Calculated properties

oxygen vacancy near the a-HfO2/a-InGaZnO4 interface, site with 2 Hf, 1 In and 1 Zn neighbors in amorphous HfO2, 0.0 Å away from interface 1 by HSE06 (remark: one site in one model; shallow levels aren't counted; includes a wider rearrangement of the stack; a lower structure may be missing) -> stable charge across the gap of amorphous InGaZnO4 2 e
HBr on the hydroxylated (111) surface of cubic bixbyite Y2O3, 3.1 bridging OH nm⁻², molecular adsorbate, areal density 0.52 nm⁻² by RPBE-D3//r2SCAN+rVV10 (remark: not checked against measurements; at best metastable, as a reacted form is lower in r2SCAN+rVV10) -> adsorption energy (negative if bound) -0.29 eV